First-principles data

| Formula | System | Method | Remark | Result |
|---|---|---|---|---|
| stack of SiO2 on Si0.75Ge0.25(110) strained to Si | interface #1 | TASK | one small model of the interface; the same calculation in HSE06 missed its lab check | valence band offset (VBM of Si0.75Ge0.25 less that of amorphous SiO2) 3.56 eV; conduction band offset (CBM of amorphous SiO2 less that of Si0.75Ge0.25) 4.12 eV |
| amorphous 5:1:3 indium-gallium-zinc oxide | O atom (of a hydroxyl; neighbours Zn at 1.96 Å (which has 4 O), In at 2.10 Å (5 O); H at 0.975 Å; 0.97 Å from the defect) at interstitial H (charge -1; as a hydroxyl; nearest metals Zn at 2.4 Å, Zn at 2.5 Å, In at 2.5 Å, In at 2.9 Å and In at 3.3 Å) | HSE06 ΔSCF on r²SCAN geometries | a learned potential made the glass; it may ionize in a larger cell; metals trap two of the electrons, and in HSE06 such forms are almost never as stable as charge +1; includes a lasting rearrangement of the glass; without the cell's charged background, about 0.2 eV higher per unit of positive charge | core-level O 1s binding-energy shift (relative to its element's mean in the defect-free film) 2.07 eV |